First-principles data

When a C atom (in C12H16HfN; bonded to H, 2 C and Hf; one of 8 alike) of the adsorbed product of the step O-Hf(MeCp)2(OMe)* + NH3 → O-Hf(MeCp)2(NH2)* + MeOH (earlier: Hf(MeCp)2Me(OMe) binds at O-H and loses Me as CH4) on α-cristobalite SiO2(101) with 4.9 single silanols per nm² (coverage 0.61 per nm²) is calculated with HSE06 ΔSCF on r2SCAN+rVV10 geometries (remark: not checked against measurements; the product may have lower forms), the core-level C 1s binding-energy shift (relative to C bonded to H, 2 C and Hf in gaseous Hf(MeCp)2Me(OMe), a mean over 4 such atoms) is 0.38 eV.
When a C atom (in a molecule with no bond to the surface; bonded to 2 H and 2 C; one of 2 alike) of intact adsorbed Ru(EtCp)2 on OH-terminated m-HfO$_2$($\bar{1}$11) (terminal OH: 2.3 nm⁻², bridging OH: 2.3 nm⁻²) (θ = 0.76 nm⁻²) is calculated with PBEsol ΔSCF on r2SCAN+rVV10 geometries (remark: not checked against measurements), the core-level C 1s binding-energy shift (relative to C bonded to 2 H and 2 C in gaseous Ru(EtCp)2) is -0.30 eV.
We ran HSE06 ΔSCF on r2SCAN+rVV10 geometries on a C atom (bonded to 3 H and C; one of 2 alike) of intact adsorbed acetone on clean m-ZrO$_2$($\bar{1}$11) (θ = 0.75 nm⁻²) (remark: not checked against measurements; a bond of the surface opens) and found that its core-level C 1s binding-energy shift (relative to C bonded to 3 H and C in gaseous acetone) is -1.72 eV.
When a C atom (in a molecule with no bond to the surface; bonded to 2 F and 2 C; one of 4 alike) of intact adsorbed octafluorocyclobutane on amorphous Al2O3 with 7.2 OH per nm² (coverage 0.90 per nm²) is calculated with PBEsol ΔSCF on r2SCAN+rVV10 geometries (remark: not checked against measurements; one small patch, and a learned potential made the glass; the surface is metastable, as it has a lower form; a bond of the surface opens), the core-level C 1s binding-energy shift (relative to C bonded to 2 F and 2 C in gaseous C4F8) is -0.96 eV.
We ran r2SCAN ΔSCF on the Sc$_\text{Si}$–Si$_\text{C}$ complex in 4H-carborundum (4H polytype, charge +1, on the Si site with 4 C at 1.88 to 1.89 Å and the C site with 4 Si at 1.88 to 1.90 Å, atom: C with 3 Si at 1.83 to 1.84 Å and 1 Sc at 2.14 Å, 2.1 Å from the defect) (remark: such values missed their lab check) and found that its core-level C 1s binding-energy shift (relative to the same site in the perfect crystal) is -0.55 eV, its core-level C 1s binding-energy shift (relative to the mean over C's sites in the perfect crystal) is -0.58 eV, its initial-state part of the C 1s shift (relative to the same site in the perfect crystal) is -0.44 eV and its final-state (screening) part of the C 1s shift (relative to the same site in the perfect crystal) is -0.11 eV.
We ran PBEsol ΔSCF on r2SCAN+rVV10 geometries on a C atom (in a molecule with no bond to the surface; bonded to H, C and 2 Co) of intact adsorbed dicobalt hexacarbonyl tert-butylacetylene on β-Si$_3$N$_4$(0001) slab terminated by 6.0 NH$_2$ and 6.0 NH per square nanometer of surface (θ = 0.67 nm⁻²) (remark: not checked against measurements; less sure, as electrons probably drifted into a level that the hole pulls down) and found that its core-level C 1s binding-energy shift (relative to C bonded to H, C and 2 Co in gaseous CCTBA) is -1.20 eV.
We ran r2SCAN ΔSCF on r2SCAN+rVV10 geometries on a C atom (in C4H8O; bonded to 2 H and 2 C; one of 2 alike) of reacted butanal (inserted into a surface Si-Si bond) on Si(100)-(2×1), with one Cl on each dimer atom (coverage 0.85 per nm²) (remark: not checked against measurements; other products may be lower) and found that its core-level C 1s binding-energy shift (relative to C bonded to 2 H and 2 C in gaseous butanal, a mean over 2 such atoms) is -1.27 eV, its initial-state part of the C 1s shift (relative to C bonded to 2 H and 2 C in gaseous butanal, a mean over 2 such atoms) is 0.18 eV and its final-state (screening) part of the C 1s shift (relative to C bonded to 2 H and 2 C in gaseous butanal, a mean over 2 such atoms) is -1.45 eV.
We ran PBEsol ΔSCF on r2SCAN+rVV10 geometries on a C atom (bonded to 3 H and C; C-C 1.51 Å; one of 6 alike) of intact adsorbed Ti(OiPr)4 on bare Cu(111) (coverage 0.67 per nm²) (remark: not checked against measurements; the hole is probably overscreened in this small cell) and found that its core-level C 1s binding-energy shift (relative to C bonded to 3 H and C in gaseous Ti(OiPr)4, after adding the adsorbate-free surface's work function) is -0.08 eV.